Calculated properties

Q: What does r2SCAN meta-GGA give for Ti3TaC2N2 in R-3m?
A: The E_f is -1.4 eV/atom.

Q: What does r2SCAN meta-GGA give for the (10-12) surface of ZrMn2 in P63/mmc?
A: The surface energy is 2.1 J m-2.

Q: What does r2SCAN+rVV10 give for rhombohedral BiAlO3?
A: The shear elastic modulus is 79 GPa and the Young's modulus is 200 GPa.

Task: estimate the DFT (PBEsol) result for Hf3Ni3Sb4 in I-43d.
Answer: net spin moment 0.0 μ_B/atom

Q: What does HSE06+D3 give for BaCdOTe in P4/nmm?
A: The net spin moment is 0.0 μ_B/atom.

Task: estimate the HSE06 hybrid DFT result for ordered Ga0.5Al0.5N in P3m1.
Answer: computed minimum direct band gap 4.24 eV, computed band-gap energy (incl. SOC) 4.23 eV, calculated density 4.76 g/cm^3 and signed distance to the hull of all other phases (positive above) 8 meV per atom

Q: What does r2SCAN+rVV10 give for GaGe2Sb in I-42d?
A: The net spin moment is 0.0 μ_B/atom.

Task: estimate the r2SCAN, without spin-orbit coupling, over all directions result for BaSiN2 in Cmce.
Answer: electron effective mass m* 0.98 m₀

Task: estimate the HSE06 with spin-orbit coupling where it matters, at 300 K result for chalcopyrite ZGP in I-42d.
Answer: m*_DOS,h (HSE06) 0.49 m₀

Q: What does r2SCAN, against HSE06's band edges give for a nickel atom occupying a tin lattice site (Ni_Sn) in Al2SnO5 in Cmcm?
A: The depth of the donor charge transition level from the CBM is 3.68 eV, the acceptor level position above Ev is 1.86 eV and the ionization energy of the deepest defect level, measured from the nearer band edge is 1.86 eV.

Q: What does RPBE give for Heusler Fe2TiSi(110) surface?
A: The adsorption energy of atomic nitrogen at the GGA-RPBE level is -1.62 eV.

Task: estimate the r2SCAN meta-GGA result for C15 Laves phase BaPt2.
Answer: calculated density 13.74 g/cm^3, signed distance to the hull of all other phases (positive above) -44 meV per atom, energy of cohesion 5.31 eV/atom and DOS(EF) 0.46 per eV per atom